First-principles data

Task: estimate the r²SCAN+rVV10+SOC result for a two-dimensional structure of LaTlI in No. 164 (2 layers).
Answer: CBM depth below vacuum 3.54 eV

Q: What does r²SCAN+SOC give for Ca4CdAg3 in No. 229 (remark: doubtful: it includes the strain energy of another functional's geometry)?
A: The E_mix (ref. CaAg and CaCd, both Pm-3m) is 14.91 meV per atom.

Q: What does PET-OMat-S (machine-learned potential) give for Ti2CoGa3 in No. 194?
A: The C44 is 100.7 GPa, the ν_H is 0.237, the aggregate compressional wave velocity V_P is 5.950 km/s, the polycrystalline shear wave velocity is 3.493 km/s and the Debye characteristic temperature from elastic data is 471.4 K.

Q: What does TM give for a neutral O vacancy defect (VO) (site 1 of 4) in MgSn2ZnO4 in No. 6 (32-atom cell)?
A: The calculated max. energy gap near E_F is 0.949 eV and the calculated occupied-unoccupied gap is 0.949 eV.

Task: estimate the HSEsol result for Ti4TaV3C4 in No. 160.
Answer: electronic density of states near the Fermi level (within about 0.4 eV) 0.507 states/eV per atom

Task: estimate the PET-OMat-S (machine-learned potential) result for a neutral Al vacancy defect (VAl) in HfPd6Al in No. 123 (32-atom cell, from the pure elements).
Answer: E_form 3.52 eV

Q: What does r²SCAN+rVV10 give for PtPd2Te3Se3 in No. 146?
A: The electronic density of states near the Fermi level (within about 0.2 eV) is 0.406 states/eV per atom.

Q: What does r²SCAN+D3(BJ) give for a vanadium dopant on a Sr site in tetragonal SrHfO3 in No. 140 (1 in 8)?
A: The total magnetic moment per cell is 3 Bohr magnetons and the largest atomic spin magnetic moment is 2.446 Bohr magnetons.